We ran rev-vdW-DF2 on a bromine-on-selenium substitution (site 5 of 7) in Pt5S3Se7 (P3m1) (4.76% Br) and found that its DOS within ~0.4 eV of EF is 0.302 states/eV per atom.
We ran DFT (PBEsol) on BeGeAs2 (P3m1) and found that its DOS within ~0.4 eV of EF is 0.092 states/eV per atom.
We ran PW91 on WSiC2 (P3m1) (under -0.5% of biaxial strain in the (0001) plane (on the ordered crystal's own axes)) and found that its DOS within ~0.4 eV of EF is 0.340 states/eV per atom.
We ran r2SCAN+D3(BJ)-ATM on a neutral hydrogen interstitial defect in Pt3S2Se4 (P-3m1) (36-atom cell) and found that its DOS within ~0.4 eV of EF is 0.206 states/eV per atom.
When a neutral Bi vacancy in KBi2 (Fd-3m) (24-atom cell) is calculated with revPBE (remark: doubtful: the k-mesh, or the interpolation on it, may be too coarse), the DOS within ~0.4 eV of EF is 0.323 states/eV per atom.
We ran r2SCAN meta-GGA on an aluminum-on-silicon substitution (6-fold site) in NbReSi (P31m) (1 in 9) and found that its DOS within ~0.4 eV of EF is 0.499 states/eV per atom.
We ran DFT (PBE) on a neutral boron interstitial defect in FeCoNi (Imm2) (27-atom cell) and found that its DOS within ~0.4 eV of EF is 1.048 states/eV per atom, its degree of spin polarisation around EF is -40.74 %, its M_tot per cell is 40.48 Bohr magnetons and its largest local spin magnetic moment μ_spin is 2.486 Bohr magnetons.
We ran SCAN on a neutral niobium-site vacancy (site 3 of 3) in Nb3MoN4 (Pmm2) (32-atom cell) and found that its DOS within ~0.4 eV of EF is 0.230 states/eV per atom.
When CrTiCN (R3m) (under +2% of biaxial strain in the (0001) plane) is calculated with DFT (PBE) (remark: not the ground state), the DOS within ~0.4 eV of EF is 0.529 states/eV per atom, the degree of spin polarisation around EF is 37.71 % and the largest local spin magnetic moment μ_spin is 1.989 Bohr magnetons.
When a magnesium-on-indium substitution in ThNiIn (P31m) (1 in 9) is calculated with r2SCAN meta-GGA, the DOS within ~0.4 eV of EF is 0.611 states/eV per atom.
When a bismuth-on-tellurium substitution in WHfSe2Te2 (P-6m2) (1 in 8) is calculated with MS2 (remark: doubtful: the cells may differ in a second way, such as a distortion that only some of them made, so their differences needn't come from the stated change), the DOS within ~0.4 eV of EF is 0.441 states/eV per atom.
When Ba3Pb2Ge7 (C2/m) is calculated with r2SCAN meta-GGA (remark: doubtful), the DOS within ~0.4 eV of EF is 0.457 states/eV per atom.
We ran rSCAN on SrCaHfRuO6 (I-4) and found that its DOS within ~0.4 eV of EF is 0.247 states/eV per atom, its degree of spin polarisation around EF is -99.22 % and its largest local spin magnetic moment μ_spin is 1.447 Bohr magnetons.
When CoNi3Si8 (Cmmm) is calculated with r2SCAN meta-GGA, the DOS within ~0.4 eV of EF is 0.166 states/eV per atom.
When a neutral Cu vacancy (next to 9 Cu and 3 Zn) in Cu3Zn (P-6m2) (36-atom cell) is calculated with DFT (PBE), the DOS within ~0.4 eV of EF is 0.308 states/eV per atom.
We ran DFT (PBE) on B4AlSb3As2 (Imm2) (remark: doubtful) and found that its DOS within ~0.4 eV of EF is 0.072 states/eV per atom.
When a tungsten-on-niobium substitution in Hf5NbC6 (P-3m1) (1 in 4) is calculated with r2SCAN meta-GGA, the DOS within ~0.4 eV of EF is 0.191 states/eV per atom.
When MoVS4 (P-6m2) is calculated with PBE+D3(BJ), the DOS within ~0.4 eV of EF is 0.293 states/eV per atom, the degree of spin polarisation around EF is -19.14 % and the largest local spin magnetic moment μ_spin is 0.693 Bohr magnetons.
We ran r2SCAN meta-GGA on Ni substituting for Pt (next to 11 Pt and 1 Ti) in TiPt8 (I4/mmm) (12.5% Ni) and found that its DOS within ~0.4 eV of EF is 0.853 states/eV per atom.
We ran DFT (PBE) on an arsenic-on-tin substitution in Si2GeSn (Pmma) (12.5% As) (remark: doubtful) and found that its DOS within ~0.4 eV of EF is 0.140 states/eV per atom.
When a neutral vanadium-site vacancy in Ta2VB6 (R-3m) (36-atom cell) is calculated with r2SCAN+SOC, the DOS within ~0.4 eV of EF is 0.318 states/eV per atom.
When a neutral nitrogen-site vacancy (next to 2 Hf and 4 Zr) in HfZrN2 (P4/mmm) (32-atom cell) is calculated with DFT (PBEsol), the DOS within ~0.4 eV of EF is 0.337 states/eV per atom.
When a neutral Sr vacancy in SrIrO3 (Cmcm) (30-atom cell) is calculated with r2SCAN+rVV10 (remark: doubtful), the DOS within ~0.4 eV of EF is 0.534 states/eV per atom.
We ran DFT-LDA on ZrNbN2 (P-6m2) and found that its DOS within ~0.4 eV of EF is 0.387 states/eV per atom.